First-principles data

HSE06 run on ScTiP2 in R-3m, at 10 GPa finished: computed band-gap energy = 0.00 eV
r2SCAN run on In5GaP4Sb2 in C222, +1% uniaxial strain along [010] finished: computed band-gap energy = 0.33 eV
TPSSh run on wurtzite aluminum nitride, under biaxial strain of -3.6% in the (10-10) plane finished: computed band-gap energy = 5.29 eV [experimental value: unstrained AlN (wurtzite, P63mc): band gap = 6.2 eV (300 K, direct)]
r2SCAN run on Si in Cmmm finished: computed band-gap energy = 0.00 eV [experimental value: Si (phase not stated): band gap = 1.12 eV (near room temperature)]
HISS run on TiNbAl in Imm2 finished: computed band-gap energy = 0.00 eV
HISS run on CsRbSrSe2O8 in R3m finished: computed band-gap energy = 7.18 eV
B1WC run on BaBi2O4 in C2/m finished: computed band-gap energy = 3.75 eV
PBEsol+D3 run on antifluorite sodium sulphide finished: computed band-gap energy = 2.38 eV
PBEsol run on Cu2Al2S3Te in C2, under biaxial strain of +2.25% in the (100) plane finished: computed band-gap energy = 1.02 eV
WC run on ordered Sn0.5Ge0.5O2 in I-4m2, under biaxial strain of -1.6% in the (001) plane finished: computed band-gap energy = 1.36 eV
LAK run on YNbGe in P4/nmm finished: computed band-gap energy = 0.00 eV
PBEsol run on LaZn3Ga in I4mm finished: computed band-gap energy = 0.00 eV